Calculations on PbTe$_{2}$ (#58) with r2SCAN+rVV10 yield a CBM effective mass of 0.52 m0. With r2SCAN, we obtain for YScPdPt (F-43m) a density of states at the Fermi level of 0.57 per eV per atom.